DFT results

| Compound | Space group | Case | Theory | Surface energy σ [J/m2] |
|---|---|---|---|---|
| SrPdP | P-6m2 | (11-20) surface, 8.2 Å film | SevenNet-0 (machine-learned potential) | 0.7 |